DFT results

LDA on r2SCAN+rVV10 geometries predicts that a vacuum-separated Hf₀.₅Zr₀.₅O₂ (-111) slab containing 6 cation layers and constructed from the monoclinic structure (space group P21/c) (Hf and Zr in alternate planes, with 2 H2O taken up on each face, doped with 1 La for Hf and 1 interstitial H per 44 Å² cell, dopants in the outermost cation layer at the face with the higher vacuum level before doping) (remark: not checked against measurements; sensitive to the arrangement of H) has a doping-induced shift in the vacuum-level offset (high-E_vac side minus low-E_vac side, as assigned before doping) of -0.20 eV.
r2SCAN on r2SCAN+rVV10 geometries gives a free-standing (001) slab of polar orthorhombic (Pca21) ZrO₂ with 6 cation layers (polarization along c, 1×2 cell, OH⁻-capped positive face and H⁺-capped negative face with 2 of each per cell, 1 Nb replacing Zr and 1 N replacing O per 53 Å² cell, dopants at the film center) (remark: not checked against measurements; sensitive to the arrangement of H; its sign can depend on which middle layer the dopants took) a dopant-induced shift in the vacuum-level step ΔE_vac (P+ surface minus P− surface) of -0.02 eV.
LDA on r2SCAN+rVV10 geometries predicts that a t-Hf₀.₅Zr₀.₅O₂ (101) slab in vacuum (P42/nmc, 6 cation layers) (indexed on a 3.6 × 3.6 × 5.2 Å cell, Hf and Zr in alternate planes, with 2 H2O taken up on each face, doped with 2 Y for Hf and 1 O vacancy per 45 Å² cell, dopants in the middle layers) (remark: not checked against measurements; sensitive to the arrangement of H; its sign can depend on which middle layer the dopants took) has a doping-induced shift in the vacuum-level offset (high-E_vac side minus low-E_vac side, as assigned before doping) of 0.23 eV.
LDA on r2SCAN+rVV10 geometries gives a free-standing (010) slab of polar orthorhombic (Pca21) HfO₂ with 6 cation layers (polar axis c, 2×1 cell, bare, 2 Y for Hf and 1 O vacancy per 53 Å² cell, dopants in the middle layers) (remark: not checked against measurements; includes the doped film's leaving its phase; its sign can depend on which middle layer the dopants took) a doping-induced shift in the vacuum-level offset (high-E_vac side minus low-E_vac side, as assigned before doping) of -0.34 eV.